Q: What does hybrid DFT (HSE06) give for Pt substituting for Ag in AgInSe2 [R-3m] (1 in 7)?
A: The DOS near E_F (about ±0.4 eV) is 0.228 states/eV per atom.

Task: estimate the rev-vdW-DF2 result for Na substituting for Al in WAl12 [Im-3] (1 in 24) (remark: doubtful: it includes the strain energy of another functional's geometry).
Answer: substitution energy E_sub 1.66 eV

Task: estimate the HISS result for the (10-10) facet of Ga2AgPd2Sc [P-3m1] (7.6 Å thick film).
Answer: calculated energy band gap 0.00 eV

Q: What does hybrid DFT (HSE06) give for the (110) facet of CuScSrSeTe2 [Cmcm] (4.0 Å thick film)?
A: The average distance from each atom to its closest neighbor is 2.567 Å, the film thickness t from the outermost nuclear positions is 3.095 Å and the shortest interatomic distance is 2.344 Å.

Task: estimate the MACE-MPA-0 (machine-learned potential) result for Ga4Cu4Ca3 [I-43m].
Answer: bulk modulus K 60 GPa

Task: estimate the vdW-DF2 result for a neutral arsenic self-interstitial (As_i) in Al2In2AsSb3 [P1] (32-atom supercell, referenced to the pure elements) (remark: doubtful: it includes the strain energy of another functional's geometry).
Answer: defect formation enthalpy ΔH_f 2.75 eV

Q: What does DFT (r2SCAN) give for a neutral nitrogen vacancy (V_N) (next to 2 Hf and 4 Ti) in Ti2ZrHf3N6 [P4/mmm] (48-site supercell)?
A: The DOS near E_F (about ±0.4 eV) is 0.377 states/eV per atom.

Task: estimate the DFT (PBEsol) result for the (11-20) surface of Ba2PI [R-3m] (4.7 Å film).
Answer: valence band maximum below the vacuum level 3.05 eV

Q: What does BEEF-vdW give for the (110) facet of ordered CoIn0.2Al0.8 [P4/mmm] (4.0 Å thick film)?
A: The electron work function is 4.61 eV.

Q: What does PET-MAD-S 1.6 (machine-learned potential) give for a neutral platinum vacancy (V_Pt) (site 4 of 5) in Al3Pt12Nb [P4/mmm] (32-atom supercell, referenced to the pure elements)?
A: The defect formation enthalpy ΔH_f is 1.75 eV.

Q: What does hybrid DFT (HSE06) give for the (110) surface of Mg2Sc2Cu [I4/mmm] (6.9 Å film)?
A: The calculated energy band gap is 0.00 eV.

Q: What does hybrid DFT (HSE06) give for a neutral tungsten antisite on the molybdenum site (W_Mo) (site 2 of 3) in Mo3WSe2Te6 [Cm] (24-atom supercell, referenced to the pure elements) (remark: doubtful: it includes the strain energy of another functional's geometry)?
A: The defect formation enthalpy ΔH_f is 0.49 eV.

Task: estimate the hybrid DFT (HSE06) result for the (11-20) facet of AuLaGe [P-6m2] (8.8 Å thick film).
Answer: DOS near E_F (about ±0.2 eV) 0.474 states/eV per atom

Task: estimate the BEEF-vdW result for the (010) facet of TiW2HfO8 [Imm2] (10.2 Å thick film).
Answer: electron work function 4.16 eV

Q: What does DFT (PBEsol) give for a neutral oxygen interstitial (O_i) in ZnTa8 [I4/mmm] (supercell of 27 atoms, under zinc-rich conditions)?
A: The defect formation enthalpy ΔH_f is -3.66 eV.

Q: What does rVV10 give for a sheet of La2SeF2Cl2 [R-3m] (1 layer)?
A: The CBM depth below vacuum is 4.24 eV.